Calculated properties

| Crystal | Space group | Case | Theory | Result |
|---|---|---|---|---|
| TaSn2S2Se4 | C2/m, #12 | sheared by +1.5% between the [010] and [100] axes | TASK | DOS within ~0.2 eV of E_F 0.161 states/eV per atom |
| manganese cobalt antimonide (MnCo5Sb) | P4/mmm, #123 | - | HSE06 hybrid DFT | calculated VBM–CBM gap 0.0 eV |
| Hf6GeSi | Pm-3 | - | PET-OMAD-S (machine-learned potential) | lowest optical phonon frequency at Γ (imaginary shown as negative) 67.67 1/cm |
| indium palladium telluride (InPd6Te) | P4/mmm, #123 | -1% [110] uniaxial strain | r2SCAN meta-GGA | unit cell dimension a 4.001 Å; c 8.125 Å; ρ 11.25 g/cm^3; average distance from each atom to its closest neighbor 2.812 Å; distance from palladium to the closest atom in its first coordination shell 2.812 Å; longest center-to-vertex distance in the Pd coordination polyhedron 2.866 Å |